Calculated properties

When CF$_4$ on a GaN(0001) slab with OH on three out of four top Ga atoms and H$_2$O on the others (coverage 0.95 × 10¹⁴ cm⁻², molecular state) is calculated with HSE06-D3//r2SCAN+rVV10 (remark: not checked against measurements; the slab has an unscreened polarization field; the surface is metastable, as it has a lower form), the electronic adsorption energy ΔE$_{ads}$, exothermic negative is -0.14 eV. When a Zn atom (neighbours O at 1.90, 1.91 and 2.00 Å; nearest metal Zn at 3.03 Å; 2.76 Å from the defect) at an O vacancy (charge +2; the missing O was bonded to 3 In and 1 Zn; nearest metals In at 2.3 Å, In at 2.4 Å, In at 2.7 Å, Zn at 2.8 Å and Zn at 3.2 Å) in amorphous indium zinc oxide with an atomic In:Zn ratio of 1:5 is calculated with r2SCAN meta-GGA (remark: such values missed their lab check; a learned potential made the glass), the zinc-67 quadrupolar coupling C_Q is 47.8 MHz and the quadrupole asymmetry parameter η is 0.47. We ran LAK on r2SCAN geometries on a Ga atom (with a share of the trapped electrons; neighbours O at 1.90, 1.90 and 1.95 Å; nearest metal Ga at 2.56 Å; 1.46 Å from the defect) at an O vacancy with one H 2.9 Å away (charge -1; as H on metal; the missing O was bonded to 3 Ga; the metals nearest to the vacant site are Ga at 1.5 Å, Ga at 1.6 Å, Ga at 2.1 Å, Ga at 3.1 Å and Ga at 3.5 Å) in amorphous gallium zinc oxide with an atomic Ga:Zn ratio of 5:1 (remark: such values missed their lab check; a learned potential made the glass; metals trap two of the electrons) and found that its gallium-71 quadrupolar coupling C_Q is -15.9 MHz and its quadrupole asymmetry parameter η is 0.69. When a Zn atom (bonded to 4 O at 1.91 to 2.12 Å) in amorphous InGaZnO_x (In/Ga/Zn molar ratio 1/2/1) (pristine structure from quench run 5) is calculated with r2SCAN meta-GGA (remark: such values missed their lab check; a learned potential made the glass; the sign means little, as η is near 1), the zinc-67 quadrupolar coupling C_Q is 20.0 MHz and the quadrupole asymmetry parameter η is 0.93. When the recoil ejection of N from the surface of initially bare TiN(100), then modified (added O: 8.4 per nm²) (kick along the outward normal to the N atom, which has 3 N-Ti bonds to the surface and lies 2.26 Å below the highest atom, 0.71 nm² cell at 0 K, one trajectory after a recoil of 10.14 eV) is calculated with r2SCAN molecular dynamics, the normal kinetic energy of the N atom at 4.65 fs is 8.91 eV, the normal kinetic energy of the N atom at 9.81 fs is 6.44 eV, the normal kinetic energy of the N atom at 14.86 fs is 4.40 eV, the normal kinetic energy of the N atom at 23.07 fs is 2.38 eV, the normal kinetic energy of the N atom at 32.5 fs is 1.12 eV and the normal kinetic energy of the N atom at 52.29 fs is 0.21 eV. We ran rev-vdW-DF2 on the reaction Si$_3$H$_8$(a) + Br(a) → SiH$_3$SiH$_2$SiH$_2$(a) + HBr(a) on Si-terminated (112) tetragonal MoSi$_2$ precovered to 6.5 Br per nm² (surface cell area 1.24 nm²) (remark: this method missed its lab check on clean surfaces' barriers; the surface itself rearranges; the layer rearranges into a higher form than its reference, and a lower one may exist; the layer has a lower arrangement that the search missed; the barrier may be too high, as the path starts above the reactants' lowest state) and found that its reverse reaction barrier with respect to separately adsorbed products is 1.37 eV. We ran RPBE on a threefold-coordinated Ge atom with one dangling bond and three Ge neighbours, near the interface between GeO$_2$ and Ge(001) (0.9 Å into the Ge from interface 1, total charge 0, reaction: Ge-F + H2O → Ge-OH + HF) (remark: one path at one site in one model; not checked against measurements) and found that its reactant-state energy measured from the neutral passivated site and a gas-phase H$_2$O molecule at infinite separation is 0.38 eV and its E$_{FS}$ relative to isolated neutral passivated site + H$_2$O(g) is 0.51 eV. We ran r2SCAN+rVV10 on V_S near the a-HfO$_2$/1L-MoS$_2$ interface (1.5 Å into the monolayer MoS2 from interface 2, total charge 0, reaction: the S vacancy + H2 → 2 H on its cations) (remark: one path at one site in one model; not checked against measurements) and found that its ΔE = E$_{final}$ − E$_{initial}$ is -0.24 eV. We ran r2SCAN on r2SCAN+rVV10 geometries on a free-standing (111) film of 5 cation layers cut from non-polar orthorhombic (Pbcn) Hf0.5Zr0.5O2 (indexed on a 4.9 × 5.7 × 5.2 Å cell, Hf and Zr in alternate planes, with 2 × (O replaced by NH) on each face per 48 Å² cell) (remark: not checked against measurements; the bare film is only metastable; it may have no barrier to the lower form; only metastable) and found that its reaction energy relative to the bare film per O replaced by NH, with NH$_3$ consumed and H$_2$O released (negative if favorable) is 1.241 eV. We ran r2SCAN ΔSCF on r2SCAN+rVV10 geometries on a surface W atom (bonded to O and 10 W, and to Zn of the adsorbate; 1.2 Å below the adsorbate-free surface's top heavy atom; one of 2 alike) beside the adsorbed product of the step ZnEt2 → ZnEt* + Et* on O(2×1)/W(110) with threefold-hollow adsorption at θ_O = 0.5 (surface concentration Γ = 0.88 nm⁻²) (remark: its lab check passed, but had no case like this; the product may have lower forms) and found that its W 4f7/2 core-level binding energy relative to E$_F$ (calibrated against one experimental peak) is 31.38 eV, its W 4f7/2 binding energy shift relative to the substrate peak is -0.02 eV, its W 4f7/2 initial-state shift vs. the substrate line is 0.14 eV and its final-state term of ΔE$_B$(W 4f7/2) relative to the substrate peak is -0.16 eV. When the gas-phase pre-insertion complex of AlF$_3$ and SiHCl leading to Al(SiHClF)F$_2$ (singlet state) is calculated with ωB97X-D3(BJ), the S$_{rel}$ (298 K, 1 bar, separated reactants as zero) is -153.9 J/(mol K), the internuclear distance R(Al–Cl) of the additional bond between the two reactant fragments is 2.22 Å, the Mayer bond order of the additional Al–Cl bond between the two reactants is 0.75 and the q$_{Hirshfeld}$ (first reactant fragment) is -0.12 e. We ran r2SCAN+rVV10 on an N atom (bonded to 2 C and Ti, and to Si of the surface) of intact adsorbed Ti(NMe2)4 on Si(100)-(2×1), with one F on each dimer atom (coverage 0.85 per nm²) (remark: partly dissociated, with a bond stretched by over 18%; at best metastable, as a reacted form is lower) and found that its shortest N–C bond length is 1.47 Å, its d$_{max}$(N–C) is 1.49 Å, its nitrogen–titanium bond length is 2.29 Å, its length of the N-Si bond to the substrate is 1.86 Å and its vertical offset Δz from the highest non-H atom of the pre-adsorption surface is 0.2 Å. We ran PBEsol ΔSCF on r2SCAN+rVV10 geometries on a Zn atom (in C2H5Zn; bonded to C, and to 2 O of the surface) of the adsorbed product of the step O-H* + ZnEt2 → O-ZnEt* + C2H6 on α-Al$_2$O$_3$(0001) chlorinated to 5.1 terminal Cl and 5.1 bridging OH per nm² (surface concentration Γ = 0.73 nm⁻²) (remark: not checked against measurements; the product may have lower forms) and found that its core-level shift ΔE$_B$ of Zn 2p3/2 referenced to Zn bonded to 2 C in isolated DEZ molecules is 0.29 eV. We ran r2SCAN meta-GGA on a defect pair of hafnium-site strontium and a lithium interstitial in monoclinic HfO$_2$ (total spin moment of 0 μB in the +1 charge state and 1 μB in the 0 charge state) (remark: one charge is never the lowest (negative U); such energies were too low in their lab check) and found that its vertical optical emission energy, conduction band to defect, charge +1 before capture is 0.15 eV. We ran transition-state theory on r2SCAN+rVV10 on Al_1 on Au(100) (remark: this method missed its lab check on barriers; a lower route may have been missed; the prefactor is assumed, and may be tenfold off) and found that its exchange rate per path with a surface atom at 25 °C is 9.2e+10 s⁻¹ and its exchange rate per path with a surface atom at 100 °C is 2.2e+11 s⁻¹. When Y migration by the vacancy mechanism in Ta2N (space group P-31m) (on Ta's site, paired with a vacancy of Ta) is calculated with optB86b-vdW on r2SCAN geometries (remark: not checked against measurements), the vacancy–solute binding energy, positive for attraction is 0.08 eV.